With r2SCAN on HSE06 geometries, we obtain for the point defect Ir_i in zinc-blende GaAs (charge +2, spin 1/2, about Cs symmetry, nucleus: As with 4 Ga at 2.45 to 2.46 Å, 6.19 Å from the atom with the most spin, mean of 2 alike) a ⁷⁵As nuclear quadrupole coupling constant of 9.52 MHz and a spin density integrated over the atom's Voronoi cell of 0.020 electrons.